Compound, Case, Theory, SiF height at 118.43 fs relative to its initial position [angstrom]
Cl-terminated Si(111) (initially one Cl per surface Si) with 7.8 Cl atoms per nm² replaced by F, "recoil ejection of SiF from the surface, 7.584 eV of recoil energy imparted along the outward normal to the entire SiF moiety, attached via 3 Si–Si bonds with its Si lying 1.61 Å beneath the topmost atom, 1.15 nm² simulation cell, 0 K, single run", r2SCAN molecular dynamics, 3.55